Calculated properties

At the transition-state theory on r²SCAN+rVV10 level, one HF molecule in non-crystalline GeS$_{2}$ (at one cell's bottleneck, centred 2.71 Å from the nearest atom of the undisturbed glass, closest contact H to S 2.42 Å) (remark: not checked against measurements; a learned potential made the glass; may hold only below about 10^4 Pa; uncertain by an order of magnitude or more; a real film may be far more permeable) shows a log10 of that cell's dilute-gas permeability in mol/(m s Pa) at 25 °C of -12.2. According to transition-state theory on r²SCAN+rVV10, one Xe atom in non-crystalline TiSi$_{2}$O$_{6}$ (at one cell's bottleneck, in a ring of 2 Ti, 4 Si and 6 O atoms, centred 1.86 Å from the nearest atom of the undisturbed glass, closest contact Xe to O 2.79 Å) (remark: not checked against measurements; a learned potential made the glass; uncertain by an order of magnitude or more; a real film may be far more permeable) has a log10 of that cell's dilute-gas permeability in mol/(m s Pa) at 25 °C of -69.4, a log10 of that cell's dilute-gas permeability in mol/(m s Pa) at 200 °C of -49.2, a log10 of that cell's dilute-gas permeability in mol/(m s Pa) at 400 °C of -38.9 and a log10 of that cell's dilute-gas permeability in mol/(m s Pa) at 900 °C of -28.6. According to transition-state theory on r²SCAN+rVV10, one He atom in amorphous GeSe2 (at one cell's bottleneck, centred 2.21 Å from the nearest atom of the undisturbed glass, closest contact He to Se 2.81 Å) (remark: not checked against measurements; a learned potential made the glass; uncertain by an order of magnitude or more; a real film may be far more permeable) has a log10 of that cell's dilute-gas permeability in mol/(m s Pa) at 25 °C of -18.7, a log10 of that cell's dilute-gas permeability in mol/(m s Pa) at 200 °C of -16.6 and a log10 of that cell's dilute-gas permeability in mol/(m s Pa) at 400 °C of -15.5.